Computed values

Calculations on Mo3ZrS6Te2 (No. 156) with optB86b-vdW yield a near-Fermi-level density of states (DOS, window half-width ≈ 0.4 eV) of 0.218 states/eV per atom.
With PET-MAD-S 1.6+D3(BJ) (machine-learned potential), we obtain for MgLi2I4 (No. 65) (remark: without LO-TO splitting) an ω_max(Γ) of 301 cm-1.
With MACE-MPA-0 (machine-learned potential), we obtain for CuMn5Ge2 (No. 38) (-3% [010] uniaxial strain) a strain-induced change in total energy of 5.233 meV atom⁻¹ and a σ_uniaxial (tensile > 0) of -4.696 GPa.
Calculations on ZnCu2SiS2Se2 (No. 42) with HSE06 yield a calculated smallest direct gap of 2.008 eV.
Calculations on Cd6S2SeTe3 (No. 8) (-1% (001) biaxial strain) with r2SCAN yield a mean atomic volume of 30.4 Å^3/atom.
Calculations on Sr2Ca2MgCdP4 (Cm) (+2% uniaxial strain along [100], other dimensions held) with GW (G0W0@HSE06) yield a calculated smallest direct gap of 2.240 eV.
With MS-PBEl, we obtain for Ce2O3 (No. 164) a magnetization M of 0.40 μB per atom.
Calculations on HgAu2SiS3Te (No. 8) with AM05 yield a calculated E_gap of 0.00 eV.